Calculated properties

| Compound | Space group | Case | Method | Remark | Result | measured |
|---|---|---|---|---|---|---|
| GaAl5As6 | Cm | +2% uniaxial strain along [100], other dimensions held | PBE | - | avg. NN distance r_NN 2.492 Å; shortest Ga–X distance (X in the first shell) 2.506 Å; largest Ga–ligand distance in the first coordination shell 2.532 Å | - |
| orthorhombic HgCd₄S₅ | Imm2, no. 44 | - | PBEsol | - | reciprocal of the direction-averaged inverse hole effective mass 0.212 mₑ; Voigt–Reuss–Hill shear modulus 17.28 GPa; VRH Young's modulus 47.38 GPa | - |
| tetragonal Ga₄Na | I4/mmm, no. 139 | under biaxial strain of -3.6% in the (001) plane, other dimensions fixed | PBEsol | without LO-TO splitting | highest phonon wavenumber at q = 0 (without LO–TO splitting) 272 cm⁻¹ | - |
| hexagonal Co2Ge | P63/mmc | at 8 GPa | r2SCAN | - | computed energy band gap 0.00 eV | Co2Ge (hexagonal, P63/mmc) at ambient pressure: band gap 0 eV (metallic, no gap) |
| Zr3Ti3In2C2 | P-4m2 | +1.5% biaxial strain in the (001) plane | PBE | - | cell length a 4.491 Å; c-axis length 8.747 Å; density 6.315 g cm⁻³; avg. NN distance r_NN 2.382 Å; shortest Zr–X distance (X in the first shell) 2.245 Å; largest Zr–ligand distance in the first coordination shell 2.265 Å | - |
| hexagonal Cr₂Mo₂CN₃ | P-6m2, no. 187 | ordered P-6m2 structure with 20% unlike-atom pairs | PBEsol | - | E_f -0.55 eV per atom | - |
| trigonal AlGa₂In₃N₆ | P3m1, no. 156 | ε_[11-20] = +1.5%, uniaxial | PBEsol | - | average Poisson strain -0.421 % | - |
| orthorhombic Ti₂BiKO₆ | Pmm2, no. 25 | - | MACE-MPA-0 (machine-learned potential) | - | mean atomic volume 14.1 Å³ per atom | - |